Simulation summary

When an (010)-oriented 180° domain boundary in polar orthorhombic ZrO₂, space group Pca2_1 (no reversal of the tetragonal pattern, no shift of the polar layers, a strained 0% and b strained -1.5% in the plane normal to the polar axis) is calculated with DFT-PBEsol (remark: not checked against measurements), the domain wall formation energy per unit area is 338.4 mJ/m², the DW motion barrier for a uniform one-step displacement of the whole wall, O confined to its cation tetrahedron is 28.6 mJ/m² and the polarization discontinuity across the wall, O retained in its cation tetrahedron is 114.6 μC/cm². When an (100)-oriented 180° domain boundary in polar orthorhombic HfO₂, space group Pca2_1 (no reversal of the tetragonal pattern, polar layers displaced by half a cell, a strained 0% and b strained -3% in the plane normal to the polar axis) is calculated with HSE06 on r2SCAN+rVV10 geometries (remark: not checked against measurements), the domain wall formation energy per unit area is 474.4 mJ/m². We ran HSE06 on r2SCAN+rVV10 geometries on the 180° domain wall on (11-20) in wurtzite GaN (the armchair inversion boundary, at +3% biaxial strain across the polar axis) (remark: not checked against measurements) and found that its domain wall formation energy per unit area is 300.4 mJ/m² and its DW migration barrier (whole wall, one step) is 258.0 mJ/m². When w-Al₀.₅₀₀Sc₀.₅₀₀N with a 180° domain wall on (213̄0) (IDB*, kink density 1 per 2.5 cells, wall displacement via kink migration, single random-alloy realization, 216 sites) is calculated with r2SCAN+rVV10 (remark: not checked against measurements), the domain wall formation energy per unit area is 165 mJ/m². We ran DFT-r2SCAN on the 180° domain wall on (31-40) in wurtzite ZnO (an IDB* with a kink every 3½ cells, whose step moves those kinks, at -3% biaxial strain across the polar axis) (remark: not checked against measurements) and found that its domain wall formation energy per unit area is 224.3 mJ/m², its DW migration barrier (whole wall, one step) is 95.5 mJ/m² and its polarization change across the domain wall is 196.0 μC/cm². We ran LDA on r2SCAN+rVV10 geometries on the head-to-tail 90° domain wall on the (101) plane in Pca21 Hf₀.₇₅Zr₀.₂₅O₂ (a twin that exchanges a and c, by the operation (c,-b,a), cations ordered with one Zr in each 12-atom cell) (remark: not checked against measurements) and found that its domain wall formation energy per unit area is 620 mJ/m² and its DW motion barrier for a uniform one-step displacement of the whole wall, O confined to its cation tetrahedron is 77.2 mJ/m². We ran HSE06 on r2SCAN+rVV10 geometries on the 180° domain wall on (010) in polar orthorhombic (Pca21) Hf0.5Zr0.5O2 (with the tetragonal pattern kept and the polar layers in register, cations ordered in planes that alternate along c, at +1% biaxial strain across the polar axis) (remark: not checked against measurements) and found that its domain wall formation energy per unit area is 273.7 mJ/m² and its DW motion barrier for a uniform one-step displacement of the whole wall, O confined to its cation tetrahedron is 60.9 mJ/m². When w-Al₀.₅₈₃Mg₀.₂₀₈Hf₀.₂₀₈N with a 180° domain wall on (112̄0) (inversion domain boundary of armchair type, one random atomic arrangement on 240 sites, no configurational averaging) is calculated with HSE06 on r2SCAN+rVV10 geometries (remark: not checked against measurements), the domain wall formation energy per unit area is 222 mJ/m² and the mean Eb for domain wall motion by one step, wall kept flat is 160 mJ/m². We ran DFT-r2SCAN on w-AlN with a 180° domain wall on (112̄0) (armchair domain wall between opposite polarities, +1% biaxial strain transverse to the polar axis) (remark: not checked against measurements) and found that its domain wall formation energy per unit area is 270.6 mJ/m², its DW migration barrier (whole wall, one step) is 276.3 mJ/m² and its polarization change across the domain wall is 260.1 μC/cm². We ran LDA on r2SCAN+rVV10 geometries on the 180° domain wall on (10-10) in wurtzite BN (the zigzag inversion boundary IDB*) (remark: not checked against measurements) and found that its domain wall formation energy per unit area is 874.9 mJ/m². When w-ZnS with a 180° domain wall on (112̄0) (armchair domain wall between opposite polarities, +4% biaxial strain transverse to the polar axis) is calculated with r2SCAN+rVV10 (remark: not checked against measurements), the domain wall formation energy per unit area is 139.4 mJ/m², the DW migration barrier (whole wall, one step) is 105.8 mJ/m², the electric field at which the barrier to whole-wall motion vanishes at 0 K is 19 MV/cm and the polarization change across the domain wall is 116.5 μC/cm². We ran PBEsol on r2SCAN+rVV10 geometries on w-Al₀.₇₅₀Mg₀.₁₆₇Ta₀.₀₈₃N with a 180° domain wall on (101̄0) (zigzag IDB*, single disorder realization, 216 sites) (remark: not checked against measurements) and found that its domain wall formation energy per unit area is 181 mJ/m² and its mean Eb for domain wall motion by one step, wall kept flat is 295 mJ/m².